Simulation summary

compound  theory  result
P41212 MgAs4(100) grown on C2/c Y2MoO6(010)  r²SCAN+rVV10  work of separation 0.716 J/m²; shortest distance across 1.93 Å; interface dipole -0.153 eV
I41/amd Sn(110) grown on Pnma ZrGe(010)  r²SCAN+rVV10  work of separation 1.70 J/m²; shortest distance across 2.62 Å; contact potential 0.970 eV